PBEsol run on Pd₂Cu₁₃ intermetallic (space group P-1, No. 2), +3% biaxial strain in (001), no Poisson relaxation finished: mean density of states in a window of roughly ±0.4 eV centred on E_F = 0.336 states/eV per atom, strain energy E_s = 23.08 meV/atom, mean in-plane stress (negative in compression) = 9.598 GPa
PBEsol run on Ni₁₀CuPd intermetallic (space group P-6m2, No. 187) finished: mean density of states in a window of roughly ±0.4 eV centred on E_F = 1.505 states/eV per atom, electron spin polarization in an energy window around E_F = -71.49 %, maximum spin magnetic moment on a single atom = 0.765 Bohr magnetons
PBEsol run on Ti4CoSe8 (space group C2/m) finished: mean density of states in a window of roughly ±0.4 eV centred on E_F = 0.523 states/eV per atom, electron spin polarization in an energy window around E_F = -6.05 %, maximum spin magnetic moment on a single atom = 0.795 Bohr magnetons
PBEsol run on Pt₅Cu₇ intermetallic (space group Cm, No. 8) finished: mean density of states in a window of roughly ±0.4 eV centred on E_F = 0.633 states/eV per atom